Compound	Space group	Case	Functional	Remark	Result
a-InZnO (In:Zn = 2:1)	-	In atom (bonded to 5 O; 2.73 Å from the defect) at an O vacancy (charge +2; the missing O was bonded to 3 In and 1 Zn; nearest metals In at 2.3 Å, Zn at 2.4 Å, In at 2.7 Å, In at 2.8 Å and In at 3.0 Å)	HSE06 on r2SCAN geometries	such values missed their lab check, which had only other elements; a learned potential made the glass; includes a lasting rearrangement of the glass	indium-115 quadrupolar coupling C_Q -322 MHz
NH2/NH-terminated β-Si3N4(0001) with 6.0 NH2 nm⁻² and 6.0 NH nm⁻²	-	N atom (in BClH3N2; bonded to H, B and N) of the adsorbed product of the step N-BCl2* + N2H4 → N-BCl(NHNH2)* + HCl (earlier: BCl3 binds at N-H and loses Cl as HCl), surface coverage 0.67 nm⁻²	r2SCAN ΔSCF on r2SCAN+rVV10 geometries	its lab check passed, but had no case like this; the product may have lower forms	N 1s BE (vs. E_vac of the adsorbate-free surface, one-point calibration to experiment) 403.44 eV; XPS chemical shift of N 1s from the substrate component 3.02 eV; ΔBE_initial(N 1s) vs. substrate peak 1.94 eV; final-state component of the N 1s CLS (referenced to the substrate line) 1.08 eV
wurtzite GaN	P63mc	Li on Ga's site next to S on N's site, charge 0, spin 1/2, about Cs symmetry, nucleus: N with 4 Ga at 1.94 to 1.96 Å, 3.0 Å from the atom with the most spin, mean of 2 alike	r2SCAN on HSE06 geometries	in a test radical the isotropic part was over 25% off the all-electron value	isotropic part of the nitrogen-14 hyperfine tensor 4.29 MHz; dipolar hyperfine coupling T of ¹⁴N (A∥ = A_iso + 2T) 2.73 MHz
atomic N adsorbed on fluorinated α-Al2O3(1-102), with 8.2 terminal F and 8.2 bridging F per nm²	-	coverage of 0.82 nm⁻²	r2SCAN+rVV10	the surface is metastable, as it has a lower form	net Bader charge of the adsorbate 0.01 e; VL shift upon adsorption -0.03 eV; magnitude of the net Hirshfeld spin moment on the adsorbate 2.93 μB
single C atom on free-standing 1L h-BN with a four-atom vacancy of one N plus its three first neighbours	-	at the landing position	HSE06-D3(BJ) on r2SCAN+rVV10 geometries	bonds of the sheet break open	net magnetic moment 0.00 μB; largest opposing on-site moment, absolute value inside the PAW augmentation sphere 0.47 μB; m_max in the PAW sphere 0.54 μB; computed Eg at Γ (68-atom periodic sheet) 0.91 eV
ZrN	Fm-3m	compressive loading in the [110] direction, uniaxial stress state	DFT-r2SCAN	-	lateral strain ε_lat parallel to [001] at 0.8% axial shortening 0.1 %; lateral strain ε_lat parallel to [001] at 2% axial shortening 0.3 %; lateral strain ε_lat parallel to [001] at 4% axial shortening 0.5 %; lateral strain ε_lat parallel to [001] at 6% axial shortening 0.7 %; lateral strain ε_lat parallel to [001] at 8% axial shortening 0.7 %; lateral strain ε_lat parallel to [001] at 10% axial shortening 0.7 %
monoclinic HfO2	P21/c	Lu–C defect pair (Lu_Hf–C_O), charge 0, spin 1/2, on the O site with 3 Hf at a mean 2.08 Å, about C1 symmetry, nucleus: O with 1 C at 1.47 Å and 3 Hf at 2.21 to 2.22 Å, 1.47 Å from the atom with the most spin	DFT-HSE06	-	¹⁷O A-tensor eigenvalue of smallest magnitude 0.57 MHz; ¹⁷O principal hyperfine coupling constant (middle by magnitude) 2.40 MHz; largest-magnitude principal value of the ¹⁷O hyperfine tensor -31.9 MHz; core contribution to the ¹⁷O Fermi contact term 7.74 MHz
H interstitial in amorphous In-Zn-O (In:Zn = 5:1)	-	Δμ = 0 relative to ½H2, EF = CBM, sample 5 with 174 atoms	DFT-HSE06	a learned potential made the glass; the activation energy is too high, to judge by measurements	formation plus migration energy for long-range diffusion, from the lowest-energy site, charge state +1 -0.30 eV
[RuI2(H2O)4]⁺ in aqueous solution	-	octahedral structure, 2S + 1 = 2	ωB97M-V/SMD//B3LYP-D4 with no outer waters	-	energy of the highest occupied molecular orbital -8.864 eV; lowest virtual orbital energy εL (possibly a diffuse state) -1.513 eV; solvation energy ΔE_solv in implicit solvent -351.8 kJ mol⁻¹; electric dipole moment μ (centre-of-mass origin) 2.85 D
a-GaZnO (Ga:Zn = 2:1)	-	O atom (bonded to 1 Ga and 2 Zn; 3.21 Å from the defect) at interstitial H (charge -1; as a hydroxyl; nearest metals Zn at 2.3 Å, Ga at 2.4 Å, Ga at 2.5 Å, Ga at 2.7 Å and Ga at 2.8 Å)	LAK on r2SCAN geometries	such values missed their lab check; a learned potential made the glass; metals trap two of the electrons; includes a lasting rearrangement of the glass	¹⁷O quadrupolar coupling constant C_Q 4.26 MHz
amorphous Ga-Zn oxide (Ga:Zn = 5:1)	-	O vacancy with one H 2.2 Å away (charge 0; as H on metal; the missing O was bonded to 2 Ga and 1 Zn; the metals nearest to the vacant site are Ga at 1.8 Å, Ga at 2.0 Å, Zn at 2.4 Å, Ga at 3.1 Å and Ga at 3.1 Å)	HSE06 on r2SCAN geometries	not checked against measurements; a learned potential made the glass; this form is never the stable one in HSE06	standard deviation of the complete electron paramagnetic resonance line shape from hyperfine coupling to indium, gallium and hydrogen nuclei 44.5 mT; overall ESR hyperfine broadening from In, Ga and H nuclei (standard deviation σ, single dominant nucleus excluded) 21.4 mT; participation ratio (PR) of the spin density as a fraction of a roughly 170-atom cell 0.042
Aurivillius-phase SrBi2Ta2O9	Cmc21	Pt on Ta's site	DFT-r2SCAN	the spin is unsure	unpaired-electron count n_unp at a net charge of +5 0.0; unpaired-electron count n_unp at a net charge of +4 3; unpaired-electron count n_unp at a net charge of +1 2; unpaired-electron count n_unp at a net charge of 0 1; unpaired-electron count n_unp at a net charge of -1 0.0; Pt local moment for q = +4 (PAW sphere) 0.81 μB
periodic (001) heterostructure of alternating BaTiO3 and BaZrO3 perovskite layers	-	2 and 2 cation planes in turn, stress-free, space group Pnc2	r2SCAN+rVV10	not checked against measurements	Δr_max(O) from the ideal site 0.18 Å
reactant complex (RC) of AlH(CH3)2 + CH3C(O)OH → AlH(CH3C(O)O)(CH3) + CH4, a gas-phase protolysis	-	calculated as a singlet	r2SCAN-D4//ωB97X-D3(BJ)	not checked against measurements	enthalpy minus the summed enthalpies of the isolated reactants, all at 298 K -100.0 kJ mol⁻¹
Al3Os2	I4/mmm	O at a vacancy of Os near Os on Al's site, replacing one 4e Al atom	r2SCAN + defect scattering theory	not checked against measurements; spin-orbit coupling would change it	Δρ0,avg/c in the dilute limit 82.3 μΩ cm per at.%; Δρ0,a/c in the dilute limit 44.1 μΩ cm per at.%; dilute-limit defect resistivity per at.% for current along c 159 μΩ cm per at.%
amorphous phase of InGaZnO4 (270 K/ps quench)	-	O atom (neighbours Zn at 1.92 Å (which has 4 O), Zn at 2.08 Å (4 O), In at 2.16 Å (5 O), In at 2.28 Å (5 O); 3.24 Å from the defect) at an O vacancy (charge +2; the missing O was bonded to 1 In, 1 Ga and 1 Zn; nearest metals In at 2.6 Å, Zn at 2.7 Å, Zn at 2.8 Å, Ga at 2.9 Å and In at 3.1 Å), spectral broadening 1 eV, measured ZnO peak used as the energy calibration standard	LAK with a full core hole on r2SCAN geometries	not checked against measurements; a learned potential made the glass; includes a lasting rearrangement of the glass	X-ray absorption cross-section σ at O K-edge peak 1 of 3 0.99 Mb; σ_abs at O K-edge peak 2 of 3 0.80 Mb; oxygen K-edge X-ray absorption cross section at peak 3 of 3 0.37 Mb